1. rhombohedral Co3Ir in No. 166: AM05 net magnetization 1.39 Bohr magnetons per atom